LiAgGa2Te4 (lithium silver gallium telluride) (I-4, #82) was studied in MACE-MPA-0 (machine-learned potential), where its C44 equals 18.74 GPa, its Poisson's ratio (Hill) equals 0.308, its polycrystalline longitudinal elastic wave velocity vl equals 3.046 km/s, its transverse acoustic velocity vT in polycrystalline form equals 1.604 km/s and its Debye temperature from elastic constants equals 169.7 K.

Within r2SCAN, LiAgSe (F-43m) is found to have a ΔHf of -0.6 eV atom⁻¹.

NaLiBe2Sb2 (sodium lithium beryllium antimonide) (P-3m1, #164) was studied in PBEsol, where its ΔHf equals -0.2 eV atom⁻¹.

WNb2C3 (tungsten niobium carbide) (Amm2, #38) was studied in PBEsol (remark: without LO-TO splitting), where its ω_max(Γ) equals 621 1/cm.

Within r2SCAN+rVV10, NaN3 (sodium nitride) (P4/mmm, #123) is found to have a calculated VBM–CBM gap of 3.0 eV.

Li2InAlSe4 (lithium indium aluminum selenide) (I-4, #82) was studied in PBEsol, where its directionally averaged hole effective mass (harmonic mean) equals 0.579 m₀, its Voigt–Reuss–Hill shear modulus equals 15.04 GPa, its VRH Young's modulus equals 39.62 GPa, its C11 equals 48.22 GPa, its C12 equals 25.86 GPa and its C13 equals 31.98 GPa.

Within r2SCAN, intermetallic Ti2NiPd2 (Cm, #8) (remark: doubtful: it relaxed to a cell whose proportions differ from the given one's by over 8%) is found to have a polycrystalline longitudinal elastic wave velocity vl of 5.196 km/s, a transverse acoustic velocity vT in polycrystalline form of 2.256 km/s and a Debye temperature from elastic constants of 311.7 K.

Measurements on SiO2 (phase not stated) find a band gap of 9.0 eV (indirect). Within B3LYP, coesite (SiO2) (C2/c) is found to have a calculated VBM–CBM gap of 8.1 eV.

intermetallic MnFePt2Ni4 (C222, #21) was studied in r2SCAN, where its mass density equals 12.27 g/cm^3, its average nearest-neighbour interatomic distance equals 2.586 Å, its a-axis lattice constant equals 5.208 Å, its b lattice parameter equals 7.333 Å, its unit-cell parameter c equals 5.213 Å and its average distance from Fe to its 12 nearest neighbors equals 2.596 Å.

AlNbO4 (P21/c) was studied in MVS (remark: doubtful), where its electron band mass equals 0.80 m₀.

Within PET-OMat-S (machine-learned potential), LiAgAl2S4 (lithium silver aluminum sulfide) (I-42m, #121) is found to have a bulk modulus of 56 GPa.

Within r2SCAN, Co2VSi2 (I4/mmm) is found to have a mass density of 6.167 g/cm^3, an average nearest-neighbour interatomic distance of 2.299 Å, an a-axis lattice constant of 3.541 Å, a unit-cell parameter c of 9.664 Å and a V-site bond length averaged over the 16 nearest neighbours of 2.871 Å.

ε1-Cu3Ge (Pmmn, #59) ((010) plane strained biaxially by +1%) was studied in LDA, where its near-Fermi-level density of states (DOS, window half-width ≈ 0.2 eV) equals 0.282 states/eV per atom.

Within MACE-MPA-0 (machine-learned potential), intermetallic CoAuAgIn2 (P3m1, #156) is found to have an average volume per atom of 20 Å3/atom.

Rb4KAgTe2H2 (I4/mmm, #139) was studied in BLYP, where its bulk modulus equals 13 GPa.

intermetallic CaScCo2Pb2 (P-3m1, #164) was studied in LDA, where its calculated VBM–CBM gap equals 0.0 eV.